First-principles data

revPBE+D3(BJ) gives the (11-20) facet of In2PSb (space group R3m, rhombohedral) (8.9 Å film) an ionization potential of 4.76 eV. PBEsol predicts that In2AlGaP4 (space group Pm, monoclinic) has a volume of 22.7 Å³ per atom. PET-OMat-S (machine-learned potential) gives the (11-20) facet of Si3CGe2 (space group P3m1, trigonal) (5.4 Å film) a surface energy of 0.69 J/m². HSE06 gives InAl2P2As (space group Imm2, orthorhombic) a computed band gap of 2.00 eV. r²SCAN+SOC gives a (10-10) film of TaN (about 7 Å thick) a density of states within about 0.2 eV of the Fermi level of 0.362 states/eV per atom. PBEsol predicts that the (11-20) surface of KO3Br (space group R3m) (18.1 Å film) (remark: doubtful: it includes the strain energy of another functional's geometry) has a surface energy of 0.15 J/m². revPBE gives Mg substituting for Ag in ScAgO2 (space group P63/mmc) (12.5% Mg) (remark: doubtful: a missing or small moment may come from starting with too little spin, or none) a net spin moment of the cell of 0.000 μB and a largest spin moment on one atom of 0.000 μB. AM05 gives Al at the Zn position (AlZn) (site 5 of 5) in Mg2Zn5O7 (space group R3m, rhombohedral) (1 in 15) a computed gap between filled and empty levels of 0.000 eV. PBE gives MnFePdNi2Pt3 (space group Amm2, orthorhombic) a net moment of 1.20 μB per atom. PBE predicts that neutral Ge on the Si site (GeSi) (site 3 of 3) in Ge7Si3 (space group Cm, monoclinic) (30-atom cell) has a computed widest gap near the Fermi level of 0.361 eV and a computed gap between filled and empty levels of 0.361 eV. PBEsol gives PbSnS2 (space group R-3m, rhombohedral) a computed gap between filled and empty levels of 0.029 eV. HSE06@PBE gives the (100) surface of TlSe-type TlInS2 (space group I4/mcm) (3.9 Å film) an ionization potential of 6.21 eV. r2SCAN gives the (11-20) facet of Li2SnN2 (space group P-3m1, trigonal) (8.1 Å film) a surface energy of 1.61 J/m². PBEsol+D3 gives the (11-20) facet of CdZn2O3 (space group P3m1, trigonal) (6.7 Å film) (remark: doubtful: it includes the strain energy of another functional's geometry) a surface energy of 1.17 J/m². PBEsol gives the (100) facet of VPtNi (space group Imm2, orthorhombic) (6.6 Å film) a mean distance to the nearest neighbour of 2.462 Å, a distance between the film's outermost nuclei of 5.249 Å and a shortest distance between two atoms of 2.410 Å. rVV10 predicts that S at the Te position (STe) (next to 3 W) in MoWTe4 (space group P-6m2, hexagonal) (1 in 16) has a lattice constant a of 3.570 Å, a lattice constant c of 14.23 Å, a mean distance from the doped site to its 3 nearest neighbours of 2.454 Å and a change in volume per atom of -1.644 %. MACE-MPA-0+D3(BJ) (machine-learned potential) gives a sheet of BiSbTe3 (space group R3m, rhombohedral) (1 layer) an energy of formation of -0.10 eV per atom. PET-OMat-S (machine-learned potential) gives Na3Li3ZnGa2 (space group Cm, monoclinic) (remark: doubtful) a volume of 22.4 Å³ per atom. r2SCAN predicts that TaW3CN3 (space group P3m1) has an energy of formation of -0.43 eV per atom. r2SCAN predicts that spinel CuTi2S4 (space group Fd-3m) (remark: doubtful) has a density of states within about 0.4 eV of the Fermi level of 0.442 states/eV per atom. revPBE gives the (11-20) surface of Li2TaNbO6 (space group R-3) (5.2 Å film) (remark: doubtful: it includes the strain energy of another functional's geometry) a surface energy of 0.60 J/m². PBEsol gives the (10-10) facet of hexagonal close-packed Ru (9.3 Å film) a surface energy of 3.42 J/m². r²SCAN+rVV10 predicts that Sb substituting for Sn in SnGe6Si (space group P3m1) (1 in 4) (remark: doubtful: it includes the strain energy of another functional's geometry) has a substitution energy of 0.58 eV. PW91 predicts that the (100) facet of Co2GeSi (space group P21, monoclinic) (8.9 Å film) has a computed band gap of 0.00 eV.